## O vacancy with added H near the interface of SiO2 on the polar faces of 4H-SiC, 0.9 Å into the amorphous SiO2 from interface 1, the Si face, (0001), of 4H-SiC against SiO2
TASK results
remark: one site in one model; the passivant doesn't stay bonded at the defect; the same calculation in HSE06 missed its lab check
transition level above valence band of 4H-SiC (+1/0): 1.48 eV
transition level above valence band of 4H-SiC (0/-1): 2.23 eV